DFT results

compound	method	remark	result
a-Si0.56La0.35Sr0.09O1.735	r2SCAN+rVV10	a learned potential made the glass; this method failed its lab check; its conductivities tend to be low	Allen-Feldman thermal conductivity at 300 K 0.625 W/(m K); thermal diffusivity at 300 K 0.312 mm²/s
a-Zr0.45Hf0.34Y0.21OxNy (N/(N+O) = 0.08)	r2SCAN+rVV10	a learned potential made the glass	density 6.84 g/cm³